Simulation summary

According to rev-vdW-DF2, the reaction Ir(EtCp)(chd)* → Ir(EtCp)* + chd* on Ir(111) precovered with 7.4 O per nm² (1.61 nm² cell, chd: 1,3-cyclohexadiene) (remark: DFT didn't follow the whole path) has an Ir-C separation at the saddle point for the dissociating bond of 2.14 Å, an absolute value of the transition-state imaginary frequency, frozen slab of 141 1/cm, a net charge on the adsorbate at the saddle point (Bader partitioning) of 0.94 e and a ZPE correction to Ea,fwd of 0.00 eV.